interstitial O in non-crystalline In-Ga oxide of metal ratio In:Ga = 1:1, site whose q = 0 relaxed structure is a peroxide, cation distances 2.00 Å (Ga) and 2.16 Å (In) for one O, 2.22, 2.34 and 2.53 Å (all In) for the other by DFT (r2SCAN) (remark: a learned potential made the glass; not checked against measurements, and a related check on crystals missed; a single hole may be bound too weakly; one site in one model; includes a lasting rearrangement of the glass) → (0/-) defect level below the bottom of the conduction band 0.60 eV, (-/2-) defect level below the bottom of the conduction band 1.42 eV, (0/-) defect level above the top of the valence band 1.14 eV, (-/2-) defect level above the top of the valence band 0.32 eV
a-Ga2O3, O atom (bonded to 3 Ga; 3.99 Å from the defect) at an O vacancy holding one H (charge +1; as H on metal; the missing O was bonded to 3 Ga; nearest metals Ga at 1.7 Å, Ga at 1.9 Å, Ga at 2.3 Å, Ga at 3.0 Å and Ga at 3.7 Å) by LAK on r²SCAN geometries (remark: such values missed their lab check; a learned potential made the glass) → ¹⁷O C_Q 3.81 MHz
initially bare Al(111), then modified (added O: 7.3 per nm²), recoil ejection of Al from the surface, kick along the outward normal to the Al atom, which has 8 Al-Al and 2 Al-O bonds to the surface and lies 0.70 Å below the highest atom, 0.83 nm² cell at 0 K, one trajectory after a recoil of 7.078 eV by r²SCAN molecular dynamics → force pulling the Al atom back toward the surface at 64.46 fs 1.47 eV/Å, force pulling the Al atom back toward the surface at 81.3 fs 1.19 eV/Å, force pulling the Al atom back toward the surface at 102.3 fs 0.44 eV/Å, force pulling the Al atom back toward the surface at 126.3 fs 0.31 eV/Å
bare zinc-blende ZnS(110), reacted SiCl4 (split into Cl3Si (on S and Zn) and Cl (on Zn)), coverage 0.82 per nm² by r²SCAN on r²SCAN+rVV10 geometries (remark: other products may be lower) → ΔE_vac (adsorbate-covered minus adsorbate-free surface) 0.33 eV
extra Co in BPSG doped at 3 B and 2 P per 14 Si, q = 0, average of the lowest-energy sites of the cells by DD-PBE0 on r²SCAN geometries (remark: not checked against measurements; the glass is a bond-switching model) → E_sol (ref. free Co atom) -1.97 eV
fluorinated wurtzite ZnO(10-10), with 11.9 F per nm², C atom (bonded to 3 H and C; one of 2 alike) of intact adsorbed acetylacetone (enol), coverage 0.75 per nm² by r²SCAN on r²SCAN+rVV10 geometries (remark: the surface is metastable, as it has a lower form; at best metastable, as a reacted form is lower; a bond of the surface opens) → Bader atomic charge q(C) in the electronic ground state 0.00 e, final-state partial charge on C from Bader analysis, including the charge of the core hole -1.15 e, adsorbate Bader electron gain in the core-hole state (overstates charge transfer) 0.10, CLS_max − CLS_min for C 1s over like atoms (initial state) 0.31 eV
bare Ru(0001), band of the rock of CH3 bonded to three Ru (the higher in wavenumber of 2 such; one mode per cell) at the reacting site before the step Me* + H* → CH4 (earlier: CH4 dissociates at a bond to H), 1.0 nm² cell by rev-vdW-DF2 (remark: not checked against measurements) → surface-normal component of the infrared intensity per cell 0.0 km/mol
ZrCpCl2 adsorbed on Al-terminated D023-ZrAl3(110) by RPBE//rev-vdW-DF2 (remark: the same calculation in rev-vdW-DF2 missed its lab check) → reaction energy to form it from solid zirconium and gaseous CH4, HCl and H2 1.93 eV
water-solvated [Pt(C3H4N2)(OH)4(H2O)] complex, octahedral, singlet, ligand bound by 1 ring N, protonated at ring N; ligand, in any protonation state: pyrazole by B3LYP-D4/C-PCM with no outer waters → Pt-N(ring) coordination bond length 2.045 angstrom, d_min(Pt–OH) 1.964 angstrom, longest Pt–OH bond 2.021 angstrom, length of the Pt–O(aqua) bond 2.113 angstrom
4H-silicon carbide, osmium atom occupying a silicon lattice site, 4H polytype, charge -1, spin 1/2, on the hexagonal site of Si, about Cs symmetry, nucleus: Si with 4 C at 1.85 to 1.90 Å, 3.09 Å from the atom with the most spin, mean of 2 alike by DD-PBE0 on HSE06 geometries → integrated spin magnetization in the atom's Voronoi volume 0.044 electrons
Hf(NH2)(HI)I adsorbed on the Hf/N-terminated HfN(100) surface by rev-vdW-DF2 (remark: this method missed its lab check; some starts fell apart, so it may be short-lived) → reaction energy to form it from solid hafnium and gaseous HI, NH3 and H2 -3.74 eV
amorphous GeS2, one triplet O2 molecule, at one cell's lowest site, centred 2.77 Å from the nearest atom of the undisturbed glass, closest contact O to S 3.29 Å by PBE0-D3(BJ) on r²SCAN+rVV10 geometries (remark: not checked against measurements; a learned potential made the glass; the search can miss sites where the gas takes an electron or reacts) → dissolution energy (referenced to the free gas, negative if favorable) -0.23 eV
indium gallium oxide (amorphous, 1 In per 5 Ga), O atom (bonded to 1 In and 2 Ga; to 1 In and 3 Ga without the defect; 3.28 Å from the defect) at interstitial H (charge +1; as a hydroxyl; nearest metals Ga at 2.4 Å, Ga at 2.6 Å, Ga at 2.9 Å, Ga at 2.9 Å and In at 3.1 Å) by LAK on r²SCAN geometries (remark: such values missed their lab check; a learned potential made the glass; includes a lasting rearrangement of the glass) → ¹⁷O C_Q 3.53 MHz
indium(III) phosphide (InP) (space group F-43m, cubic), ordered alloy with aluminum at a site fraction x = 1/8 on the indium sublattice, In7AlP8 (F-43m), uncharged cell, stretched in the [111] direction with all other strains free to relax by RPBE → true tensile stress σ at ε = 15% 9.78 GPa, true tensile stress σ at ε = 16.2% 9.68 GPa, true tensile stress σ at ε = 17.5% 9.36 GPa
cadmium telluride (CdTe) (space group F-43m, cubic), isotropic in-plane tensile strain, (111) orientation, out-of-plane lattice spacing optimized by RPBE (remark: not checked against measurements; in r2SCAN an instability sets in before the peak) → theoretical biaxial strength at the first true-stress peak 4.76 GPa, engineering strain at the ideal biaxial strength 18 %
hydroxylated hexagonal La2O3(0001) surface at a coverage of 10.0 OH nm⁻², surface O atom (bonded to 3 La, and to Al of the adsorbate; 0.3 Å below the adsorbate-free surface's top heavy atom) beside the adsorbed product of the step O-H* + AlCl3 → O-AlCl2* + HCl, adsorbed at an areal density of 0.83/nm² by PBEsol ΔSCF on r²SCAN+rVV10 geometries (remark: its lab check passed, but had no case like this; one of several forms of this termination; the surface is metastable, as it has a lower form; the substrate's O line converged slowly; the product may have lower forms; a little less sure, as it converged slowly) → ΔBE(O 1s) vs. the substrate peak 0.71 eV
a-InGaZnO4 with 6.9 surface OH sites per nm², loss peak (mostly the symmetric C-H stretch of CH2 bonded to C and N) in the infrared difference spectrum (after less before, reacting groups only, field normal to the surface, 20 cm-1 line width) of the step O-SiH2(NEt2)* + H2O → O-SiH2(OH)* + HNEt2 (earlier: SiH2(NEt2)2 binds at O-H and loses NEt2 as HNEt2), 1.2 nm² per periodic cell by r²SCAN+rVV10 (remark: such values missed their lab check in r2SCAN+rVV10; one small patch, and a learned potential made the glass; the product may have lower forms) → harmonic frequency 2984 1/cm
Si(100)(2×1) with 0.5 ML NH2 and 0.5 ML H paired on each dimer, with NH2 confined to one side of the row, S atom (in F4S, which has no bond to the surface; bonded to 4 F) of reacted SF6 (split into F4S (with no bond to the surface) and 2 × F (on Si)), adsorbed at an areal density of 0.85/nm² by r²SCAN ΔSCF on r²SCAN+rVV10 geometries (remark: its lab check passed, but had no case like this; other products may be lower; less sure, as electrons probably drifted into a level that the hole pulls down; a charge-transfer final state, so the main line may lie higher) → S 2p3/2 binding energy (referenced to the vacuum level of the adsorbate-free surface, calibrated to one measured line) 174.31 eV
reaction Ti(CH3CH(CH3)O)4(g) + 1/2 [AlI3]2(g) + 3/2 H2(g) → TiAl(s) + 2 CH3CH(CH3)OH(g) + 2 CH3C(CH3)O(g) + 3 HI(g) by ωB97M-V with measured sublimation enthalpies and rev-vdW-DF2's formation energy of the solid (remark: this method missed its lab check) → enthalpy of reaction at 298 K 7.29 eV
amorphous indium gallium zinc oxide with an atomic ratio of In:Ga:Zn = 2:1:2, O atom (bonded to 3 In and 1 Zn; 3.40 Å from the defect) at an O vacancy (charge +2; the missing O was bonded to 3 In; nearest metals In at 2.3 Å, In at 2.4 Å, In at 2.5 Å, Zn at 3.2 Å and In at 3.4 Å) by HSE06 on r²SCAN geometries (remark: such values missed their lab check; a learned potential made the glass; includes a lasting rearrangement of the glass) → ¹⁷O C_Q -3.36 MHz
indium gallium oxide (amorphous, 1 In per 2 Ga), O atom (bonded to 2 In and 2 Ga; to 2 In and 1 Ga without the defect; 2.79 Å from the defect) at an O vacancy holding one H (charge -1; as H on metal; the missing O was bonded to 1 In and 2 Ga; nearest metals Ga at 1.7 Å, Ga at 1.9 Å, In at 2.2 Å, In at 3.2 Å and Ga at 3.5 Å) by LAK on r²SCAN geometries (remark: such values missed their lab check; a learned potential made the glass; the structure isn't a minimum in HSE06; metals trap two of the electrons, and in HSE06 such forms are almost never as stable as charge +1) → ¹⁷O C_Q 2.68 MHz
(101)-oriented alpha-cristobalite SiO2 with a silanol number of 4.9 OH/nm2 (all single silanols), reaction O-InEt2* + H2O → O-InEt(OH)* + C2H6 (co-reactant's ligand exchange; following O-H* + InEt3 → O-InEt2* + C2H6; the grafted In is bonded to one O and one OH of the surface), A_cell = 1.63 nm² by HSE06-D3(BJ)//r²SCAN+rVV10 with a ωB97M-V cluster correction (remark: r2SCAN+rVV10 missed its lab check on barriers) → energy barrier relative to the adsorbed reactants 1.30 eV, transition-state energy relative to the separated reactants 0.54 eV, transition-state energy relative to the adsorbed products 1.16 eV
hydroxylated m-HfO2(-111) slab with 2.3 singly coordinated and 2.3 bridge-bonded OH groups per nm² of surface, Cl atom (bonded to Si) of intact adsorbed SiCl2, adsorbed at an areal density of 0.76/nm² by r²SCAN+rVV10 (remark: at best metastable, as a reacted form is lower) → Cl-Si bond distance 2.12 angstrom, vertical position with respect to the top non-H surface atom prior to adsorption 3.1 angstrom
selenium-doped AlAs (F-43m) with a dopant concentration of 3.4×10²⁰ atoms/cm³ (1.56% of the arsenic replaced), periodically doped with neutral impurities, r2SCAN cell parameters from before doping, excluding SOC by HSE06 on r²SCAN geometries (remark: not checked against measurements) → energy shift on doping of the lowest component of the split conduction band minimum -0.100 eV, fraction of conduction-band-edge spectral weight in the lowest of the split levels 32 %, ΔE of the second-lowest split CBM level (doped minus undoped) -0.016 eV, spectral weight of the second-lowest level formed by splitting of the conduction band edge Ec 67 %
amorphous In-Ga-Zn oxide (In:Ga:Zn = 1:3:6), O atom (bonded to 1 Ga and 2 Zn; 3.14 Å from the defect) at an O vacancy holding one H (charge +1; as H on metal; the missing O was bonded to 1 Ga and 3 Zn; nearest metals Zn at 1.6 Å, Ga at 2.3 Å, Zn at 2.5 Å, Ga at 3.0 Å and Zn at 3.2 Å) by DFT (r2SCAN) (remark: such values missed their lab check; a learned potential made the glass) → ¹⁷O C_Q -5.21 MHz, quadrupolar asymmetry 0.88
amorphous indium gallium zinc oxide with an atomic ratio of In:Ga:Zn = 5:1:6, Ga atom (bonded to 4 O; 2.94 Å from the defect) at interstitial H (charge +1; as a hydroxyl; nearest metals In at 2.6 Å, In at 2.7 Å, In at 2.7 Å, Zn at 2.9 Å and Ga at 2.9 Å) by DFT (r2SCAN) (remark: not checked against measurements; a learned potential made the glass; includes a lasting rearrangement of the glass; without the cell's charged background, about 0.2 eV higher per unit of positive charge; with the core hole its sign may differ) → initial-state contribution to the Ga 1s binding energy shift from the average over Ga atoms in the defect-free film 0.41 eV, initial-state Ga 1s core-level binding energy shift relative to the same atom in the defect-free structure 0.15 eV
cubic BAs (space group F-43m), Ti on B's site, net spin 0 μB at charge +1 and 1 μB at charge 0, in a metastable form at charge +1 by DD-r²SCAN → (+/0) defect level above the top of the valence band 0.36 eV, (+/0) defect level below the bottom of the conduction band 1.52 eV
H diffusion along the coincidence interface of Cu(111) with C-terminated 3C-SiC(-1-1-1), 13:9 lattice match, 13.9° rotation, strains of -1.4% and -1.4% in SiC by DFT (PBEsol) (remark: the same calculation in r2SCAN missed its lab check; an idealized interface) → energy of substitutional H above the most favourable H configuration there 0.00 eV, energy of interstitial H above the most favourable H configuration there 0.20 eV
monoclinic (P21/c) ZrO2 with Al on 6.25% of the cation sites and compensating vacancies on 1.56% of the O sites, with the dopants filling adjacent cation planes in turn, normal to the polar phase's c axis, stress-free, Zr30Al2O63 cell by r²SCAN+rVV10 → average Bader charge per Al atom 2.58 e, average Bader charge per Zr atom 2.68 e, average Bader charge per O atom -1.36 e
Ge(100)-(2×1), with one OH and one H on each dimer, and every OH on the same side of the row, Cl atom (in Cl2HSi; bonded to Si; one of 2 alike) of reacted SiH2Cl2 (split into Cl2H2OSi (with OH from the slab, with no bond to the surface) and H (on Ge)), coverage 0.78 per nm² by r²SCAN ΔSCF on r²SCAN+rVV10 geometries (remark: not checked against measurements; other products may be lower) → Cl 2p3/2 binding energy minus that of Cl bonded to Si in gaseous SiH2Cl2 -1.55 eV, initial-state contribution to the Cl 2p3/2 core-level shift relative to Cl bonded to Si in gas-phase SiH2Cl2 -0.20 eV, Cl 2p3/2 core-level shift minus its initial-state part, relative to Cl bonded to Si in gas-phase SiH2Cl2 -1.35 eV
Si vacancy near the interface in a Hf0.5Zr0.5O2/SiO2/Si(001) stack, 7.2 Å inside the Si from Si/SiO2 interface 1 (top (001) face of Si), site with 4 bonds to Si by hybrid DFT (HSE06) (remark: one site in one model; the defect moves or rebonds away from this site; this method missed its lab check) → thermodynamic charge-state transition energy (-1/-2) from the top of the silicon valence band 0.94 eV, EC − Et (-1/-2, Si) 0.18 eV, Et − Ev (-1/-2), a-SiO2 4.92 eV, energy from the -1/-2 transition level up to the amorphous SiO2 CBM 2.55 eV, Et − Ev (-1/-2), a-Hf0.5Zr0.5O2 4.06 eV, energy from the -1/-2 transition level up to the amorphous Hf0.5Zr0.5O2 CBM 1.25 eV
step SiH3CH3* → SiH2CH3* + H* on Si-precovered CsCl-type RuSi(110) (Ru/Si termination, 14.4 Si nm⁻²), slab cell with a surface area of 0.97 nm² by optB88-vdW//rev-vdW-DF2 (remark: the same calculation in rev-vdW-DF2 missed its lab check on clean surfaces' barriers) → activation energy (Ea) relative to the adsorbed reactant state 0.82 eV, Ea,app (from the gas-phase reactant) 0.45 eV